DFT-HSE06 predicts that tetragonal GaInN4Sc2 in P-42m has a calculated minimum direct band gap of 3.139 eV. HSE06@PBE predicts that tetragonal BaClF in P4/nmm ((001) biaxial strain, ε = +1.5%) has a calculated minimum direct band gap of 6.890 eV.